Calculated properties

crystal  symmetry  system  theory  remark  result
Ti2Ni2GeSb  #122  at a temperature of 300 K  r2SCAN meta-GGA  metallic, and in good metals electrons carry most of the heat; the lattice part leaves out scattering by electrons, so may be too high  lattice thermal conductivity (a) 9.8 W/(m K); lattice thermal conductivity (b) 9.8 W/(m K); lattice thermal conductivity (c) 9.6 W/(m K)
MgInGaTe4  #82  at a temperature of 600 K  r2SCAN+rVV10  -  lattice thermal conductivity (a) 1.6 W/(m K); lattice thermal conductivity (b) 1.6 W/(m K); lattice thermal conductivity (c) 1.6 W/(m K)
Mg2Al3CrS8  #166  at a temperature of 300 K  r2SCAN meta-GGA  -  lattice thermal conductivity 12 W/(m K); isotopically pure lattice thermal conductivity 12 W/(m K); lattice thermal conductivity in 100 nm grains 6.7 W/(m K); lattice thermal diffusivity 6.5 mm²/s; isochoric heat capacity 1.90 MJ/(m³ K); heat capacity weighted anharmonic linewidth percent of frequency 1.1
half-Heusler HfPdSn  -  at a temperature of 600 K  r2SCAN meta-GGA  -  lattice thermal conductivity 7.4 W/(m K); isotopically pure lattice thermal conductivity 7.6 W/(m K); lattice thermal conductivity in 100 nm grains 4.9 W/(m K); lattice thermal diffusivity 3.8 mm²/s; isochoric heat capacity 1.95 MJ/(m³ K); heat capacity weighted anharmonic linewidth percent of frequency 1.3
K2PbO3 (potassium metaplumbate)  #62  at a temperature of 300 K  r2SCAN meta-GGA  -  lattice thermal conductivity 1.6 W/(m K); isotopically pure lattice thermal conductivity 1.6 W/(m K); lattice thermal conductivity in 100 nm grains 1.4 W/(m K); lattice thermal diffusivity 0.80 mm²/s; isochoric heat capacity 1.97 MJ/(m³ K); heat capacity weighted anharmonic linewidth percent of frequency 5.0
tetragonal samarium orthovanadate  #141  at a temperature of 300 K  r2SCAN meta-GGA  -  lattice thermal conductivity 8.9 W/(m K); isotopically pure lattice thermal conductivity 9.0 W/(m K); lattice thermal conductivity in 100 nm grains 5.9 W/(m K); lattice thermal diffusivity 4.1 mm²/s; isochoric heat capacity 2.20 MJ/(m³ K); heat capacity weighted anharmonic linewidth percent of frequency 2.0
ZnBeGe2N4  #82  at a temperature of 600 K  r2SCAN meta-GGA  -  lattice thermal conductivity (a) 19 W/(m K); lattice thermal conductivity (b) 19 W/(m K); lattice thermal conductivity (c) 23 W/(m K)
Ba4Hf3O10  I4/mmm  at 600 K  r2SCAN meta-GGA  -  lattice thermal conductivity 2.4 W/(m K); isotopically pure lattice thermal conductivity 2.4 W/(m K); lattice thermal conductivity in 100 nm grains 2.1 W/(m K); lattice thermal diffusivity 0.96 mm²/s; isochoric heat capacity 2.55 MJ/(m³ K); heat capacity weighted anharmonic linewidth percent of frequency 6.1